When MoB<sub>6</sub>O<sub>12</sub> (space group No. 148) is calculated with a learned potential, on slabs that it relaxed and DFT didn't, the mean surface energy of the equilibrium shape, from slabs that a learned potential relaxed and DFT didn't is 0.61 J/m², the share of the equilibrium shape on its main form of face, from slabs that a learned potential relaxed and DFT didn't is 42 %, the flatness of the equilibrium shape, from slabs that a learned potential relaxed and DFT didn't is 1.04, the elongation of the equilibrium shape, from slabs that a learned potential relaxed and DFT didn't is 1 and the sphericity of the equilibrium shape, from slabs that a learned potential relaxed and DFT didn't is 0.91.

When Mg<sub>3</sub>Si<sub>2</sub>Te<sub>6</sub> (space group No. 163) is calculated with a learned potential, on slabs that it relaxed and DFT didn't, the mean surface energy of the equilibrium shape, from slabs that a learned potential relaxed and DFT didn't is 0.46 J/m², the share of the equilibrium shape on its main form of face, from slabs that a learned potential relaxed and DFT didn't is 41 %, the flatness of the equilibrium shape, from slabs that a learned potential relaxed and DFT didn't is 1.1, the elongation of the equilibrium shape, from slabs that a learned potential relaxed and DFT didn't is 1 and the sphericity of the equilibrium shape, from slabs that a learned potential relaxed and DFT didn't is 0.94.